DFT results

Compound	Space group	Case	Method	Result	measured
Hf<sub>4</sub>CuCa<sub>23</sub>O<sub>32</sub>	Cm	-	r2SCAN0	calculated density 4.30 g/cm^3; energy relative to competing phases 34 meV atom⁻¹	-
IrCr<sub>2</sub>	Fd-3m	-	r2SCAN	cell volume per atom 12.2 Å³/atom	-
PdVTi<sub>2</sub>	Fm-3m	(100) surface plane	r2SCAN	γ<sub>surf</sub> 2.08 J/m²	-
HfVP	Pnma	-	r2SCAN	G 122 GPa; Young modulus 303 GPa	-
Ti<sub>3</sub>Sc<sub>2</sub>Si<sub>4</sub>	P2<sub>1</sub>/c	(100) surface plane	r2SCAN	γ<sub>surf</sub> 1.75 J/m²	-
orthorhombic lanthanum dititanate	Cmc2<sub>1</sub>	-	HSE06	calculated band gap 4.44 eV	La2Ti2O7 (P21): optical gap 4.0 eV
TlCa<sub>3</sub>N	Pm-3m	(111) surface plane	r2SCAN	E<sub>vac</sub> − E<sub>F</sub> 3.39 eV	-
La<sub>2</sub>WO<sub>10</sub>Te<sub>2</sub>	C2/c	-	HSE06	calculated band gap 4.77 eV	-
LiGe<sub>2</sub>N<sub>3</sub>	Cmc2<sub>1</sub>	reaction: release_N2	the RPA on a reaction (on r2SCAN's orbitals)	RPA N<sub>2</sub> release energy 1.20 eV per molecule	-
Sn<sub>3</sub>Zr<sub>5</sub>B	P6<sub>3</sub>/mcm	(21-30) surface plane	r2SCAN	E<sub>vac</sub> − E<sub>F</sub> 4.33 eV	-
Ba2PaP3	C2/m	-	r2SCAN	cell volume per atom 30.1 Å³/atom	-
ZrHf<sub>5</sub>ON<sub>4</sub>	Cm	-	r2SCAN	calculated density 12.56 g/cm^3; cohesive energy 7.26 eV atom⁻¹; DOS(E<sub>F</sub>) 0.335 per eV per atom	-
BiScSe3	P21/m	neutral Bi vacancy	r2SCAN	total magnetic moment difference (cell with one vacancy minus perfect cell) 0.00 Bohr magnetons	-
Hf<sub>4</sub>BN<sub>2</sub>	C2/m	(20-1) surface plane	r2SCAN	γ<sub>surf</sub> 2.15 J/m²	-
xenotime-type scandium arsenate	-	(100) surface plane	HSE06, as a correction to r2SCAN+rVV10	IP (HSE06) 9.25 eV; electron affinity χ calculated with HSE06 3.23 eV	-
Au3In20VSe32	Cm	-	r2SCAN+rVV10	calculated density 5.72 g/cm^3; energy relative to competing phases 53 meV atom⁻¹; cohesive energy 3.38 eV atom⁻¹; DOS(E<sub>F</sub>) 0.09 per eV per atom	-
Mg<sub>3</sub>TeSe<sub>2</sub>	P-3m1	(01-13) surface plane	r2SCAN+rVV10	γ<sub>surf</sub> 0.54 J/m²	-
AgSrO<sub>2</sub>	C2/m	-	HSE06	magnetization M 0.00 μB/atom	-
schiavinatoite (NbBO<sub>4</sub>)	-	-	r2SCAN+rVV10	formation energy from the elements -2.86 eV atom⁻¹	-
Al<sub>4</sub>In<sub>4</sub>Cu<sub>8</sub>AsTe<sub>15</sub>	P1	-	HSEsol	calculated band gap 0.00 eV	-
In<sub>32</sub>CuAs<sub>7</sub>P<sub>24</sub>	Cmm2	-	r2SCAN+rVV10	formation energy from the elements -0.30 eV atom⁻¹	-
Heusler MnNi<sub>2</sub>Ge	Fm-3m	(110) surface plane	RPBE	N adsorption energy (RPBE) -0.29 eV	-
Rh<sub>7</sub>Sc	Fm-3m	-	r2SCAN	room-temperature resistivity 9.0 uOhm cm	-
InTa<sub>3</sub>	P4/mmm	-	r2SCAN+rVV10	calculated density 14.75 g/cm^3; energy relative to competing phases -1 meV atom⁻¹; cohesive energy 6.93 eV atom⁻¹; DOS(E<sub>F</sub>) 0.48 per eV per atom	-
SnGe<sub>3</sub>	P-4m2	Mo as a dilute alloying solute	PBEsol	molybdenum heat of solution 2.70 eV; solution energy of Mo at the solubility limit 3.42 eV; relaxation volume of the Mo solute -11.1 Å³	-
Co<sub>6</sub>Nb<sub>7</sub>	R-3m	(01-12) surface plane	r2SCAN	E<sub>vac</sub> − E<sub>F</sub> 4.37 eV	-
PtBaAs<sub>2</sub>	Cmcm	(010) surface plane	the study of adsorption in HSE06+D4 (starting from r2SCAN's structures)	adsorption energy ΔE_S calculated with HSE06+D4 -0.357 eV	-
defect chalcopyrite manganese gallium selenide	-	-	r2SCAN	formation energy from the elements -0.79 eV atom⁻¹	-
Ge2As2Se5	P-3m1	-	DD-RSH-CAM with spin-orbit coupling	calculated band gap 0.58 eV	-
PbNiMg<sub>4</sub>	Immm	(010) surface plane, no spin	r2SCAN	γ<sub>surf</sub> 0.62 J/m²	-
In<sub>20</sub>La<sub>12</sub>O<sub>47</sub>S	P1	-	HSE06	calculated min. direct gap 3.22 eV; calculated E<sub>g</sub>^SOC 3.21 eV; calculated density 6.55 g/cm^3; energy relative to competing phases 46 meV atom⁻¹	-
GaHo<sub>3</sub>Te<sub>2</sub>	Immm	-	r2SCAN+rVV10	cell volume per atom 27.3 Å³/atom	-